DFT (LDA) gives La2Ni3MnGe4 (space group P-4m2) a density of states within about 0.2 eV of the Fermi level of 0.623 states/eV per atom and a largest spin moment on one atom of 2.796 μB.
BEEF-vdW gives Hf5AlRh4 (space group P4/mmm) (external pressure of 1.5 GPa) a density of states within about 0.2 eV of the Fermi level of 0.803 states/eV per atom.
DFT-PBEsol gives Ta5Rh (space group Cmmm) (+3% strain along [100], no Poisson relaxation) (remark: doubtful: the average over energy may be far from the value at the Fermi level itself, and can even change the other way) a density of states within about 0.2 eV of the Fermi level of 0.729 states/eV per atom.
DFT-r2SCAN predicts that Ti4HfSiN2 (space group P-6m2) has a density of states within about 0.2 eV of the Fermi level of 0.609 states/eV per atom.
optB88-vdW gives La2AlSi (space group Amm2) ((010) in-plane biaxial strain of -1.5%) a density of states within about 0.2 eV of the Fermi level of 0.754 states/eV per atom, an energy relative to the unstrained cell of 3.851 meV/atom and a mean in-plane stress, positive in tension of -1.561 GPa.
DFT-r2SCAN gives Nb2Pb (space group I4/mmm) a density of states within about 0.2 eV of the Fermi level of 0.403 states/eV per atom, a mean Fermi velocity of 4.673 10⁵ m/s, a shear modulus (Hill average) of 76.26 GPa, a Young's modulus (Hill average) of 195.4 GPa, an elastic constant C11 of 232.8 GPa and an elastic constant C12 of 116.0 GPa.
DFT-PBEsol gives Sc5Co4Sb (space group P4/mmm) a density of states within about 0.2 eV of the Fermi level of 0.497 states/eV per atom, a spin polarisation near the Fermi level of 4.14 % and a largest spin moment on one atom of 0.363 μB.
AM05 predicts that VGe2 (space group Fddd) has a density of states within about 0.2 eV of the Fermi level of 0.699 states/eV per atom.
DFT-PBEsol gives Mn2Ni3 (space group R-3m) (-2.4% biaxial strain in the (10-10) plane) (remark: doubtful) a density of states within about 0.2 eV of the Fermi level of 1.571 states/eV per atom and a largest spin moment on one atom of 0.437 μB.
DFT-HSE06 gives W (-1.5% strain applied along the [111] axis) a density of states within about 0.2 eV of the Fermi level of 0.281 states/eV per atom and a mean Fermi velocity of 10.31 10⁵ m/s.
rVV10 predicts that Ta5Au (space group C2/m) has a density of states within about 0.2 eV of the Fermi level of 0.802 states/eV per atom.
mBEEF predicts that In4Sb3Se (space group Pmm2) has a density of states within about 0.2 eV of the Fermi level of 0.429 states/eV per atom.